Calculated properties

With r2SCAN+rVV10, we obtain for CsHgTe2 [Cccm] a states at the Fermi level of 0.28 per eV per atom.
With DFT-r2SCAN, we obtain for TlCrRuO$_{6}$ [P312] a largest spin moment within a sphere of 1.58 μB and a best other order less best altermagnet of -10 meV per magnetic atom.
Calculations on Sr$_{4}$Mg$_{3}$Ag$_{2}$ [C2/m] with DFT-r2SCAN yield a states at the Fermi level of 0.71 per eV per atom.
With DFT-r2SCAN, we obtain for Ag$_{3}$GaAl$_{2}$ [P2$_{1}$/m] a resistivity times mean free path along worst axis of 17.1 ×10⁻¹⁶ Ω m².
Calculations on RbSrCdBr$_{5}$ [C2/c] with r2SCAN with spin–orbit coupling yield a valence spin splitting of 0.00 meV, a valence spin splitting coefficient α of 0.00 eV Å, a conduction spin splitting of 0.00 meV and a conduction spin splitting coefficient α of 0.00 eV Å.
With DFT-r2SCAN, we obtain for Mg$_{2}$PdCu [P4/mmm] a quadrupole coupling size (Pd) of 43.5 MHz, a highest NQR line (Pd) of 13.0 MHz, a field gradient Vzz (Cu) of 0.99 ×10²¹ V/m², a field gradient's asymmetry (Cu) of 0.00, a quadrupole coupling size (Cu) of 5.28 MHz and a highest NQR line (Cu) of 2.64 MHz.
Calculations on HfPd$_{6}$Ge [Cmmm] with DFT-r2SCAN yield an electrons per atom (filled shells, Ge 4p) of 2.6 and a band centre from the Fermi level (filled shells, Ge 4p) of -4.53 eV.
Calculations on Tm5NiPb3 [P63/mcm] with DFT-r2SCAN yield a permittivity at 633 nm (ε1) of 2.3 and a permittivity at 633 nm (ε2) of 18.